DFT results

| formula | space group | system | functional | remark | result | experiment |
|---|---|---|---|---|---|---|
| Mo$_{3}$Ti | Immm, orthorhombic | - | HSE06 hybrid DFT | - | minimum optical phonon frequency ω$_{min}$ at the Γ point (imaginary modes negative) 186.4 cm⁻¹ | - |
| Zn$_{2}$Hg$_{3}$S$_{4}$Te | R3m, rhombohedral | - | PET-MAD-S 1.6 (machine-learned potential) | - | E$_{f}$ -0.45 eV/atom | - |
| GaAl$_{3}$N$_{3}$P | Cm, monoclinic | - | PET-MAD-S 1.6 (machine-learned potential) | - | B$_{0}$ 158 GPa | - |
| K4H2ClBr | P2/m | at 6 GPa | r2SCAN meta-GGA | - | V/N 22.2 Å3/atom | - |
| Cs2AuCdI | P4/nmm | - | r2SCAN meta-GGA | - | minimum optical phonon frequency ω$_{min}$ at the Γ point (imaginary modes negative) 10.06 cm⁻¹ | - |
| Co4Ni2AlIn5 | I4/mmm | - | MACE-MPA-0 (machine-learned potential) | - | E$_{f}$ -0.03 eV/atom | - |
| Na$_{2}$Cs$_{2}$OAt$_{2}$ | I4/mmm, tetragonal | - | PET-MAD-S 1.6+D3(BJ) (machine-learned potential) | without LO-TO splitting | highest optical phonon frequency at Γ 272 cm⁻¹ | - |
| Ta$_{2}$NbHfGe$_{2}$ | Cmcm, orthorhombic | under 5 GPa pressure | r2SCAN meta-GGA | - | minimum optical phonon frequency ω$_{min}$ at the Γ point (imaginary modes negative) -44.60 cm⁻¹ | - |
| La3InO | P4/mmm | - | r2SCAN meta-GGA | - | calculated bandgap energy 0.00 eV | La3InO (perovskite, Pm-3m): band gap 0 eV (a metal, no gap) |
| TaLiTe$_{2}$ | P6$_{3}$/mmc, hexagonal | - | DFT (PBEsol) | - | Debye temperature from elastic constants 247.3 K | - |
| PbZn$_{5}$ | R32, rhombohedral | - | r2SCAN meta-GGA | - | single-crystal elastic constant C33 62.95 GPa; single-crystal elastic constant C44 9.73 GPa; polycrystalline Poisson's ratio ν (Hill average) 0.423; aggregate compressional wave velocity V$_{P}$ 2.993 km/s; transverse acoustic velocity v$_{T}$ in polycrystalline form 1.093 km/s; Debye temperature from elastic constants 139.3 K | - |
| OsFrF$_{6}$ | R$\bar{3}$m, rhombohedral | -2% (10$\bar{1}$0) biaxial strain | HSE06 hybrid DFT | - | maximum spin magnetic moment on a single atom 1.725 μ_B; strain energy 1.122 meV/atom; mean biaxial stress (tension positive) -0.471 GPa | - |